First-principles data

| crystal | space group | functional | computed band gap [eV] | expt. |
|---|---|---|---|---|
| Cu2SiS3 | Cmc21 | GW (G0W0@r²SCAN) | 2.0 | Cu2SiS3 (phase not stated): band gap = 2.56 eV |